DFT results

rev-vdW-DF2 run on the reaction NbI5* → NbI4* + I* on Si-terminated NbSi2(10-12) precovered with 9.8 H per nm², 1.53 nm² cell (remark: the surface itself rearranges; the layer rearranges into a higher form than its reference, and a lower one may exist) finished: Nb–I distance in the transition state, breaking bond = 3.68 Å, absolute value of the transition-state imaginary frequency, frozen slab = 54 cm⁻¹, net adsorbate charge at the transition state from Bader analysis = -0.59 e, zero-point energy contribution to the forward activation barrier = -0.01 eV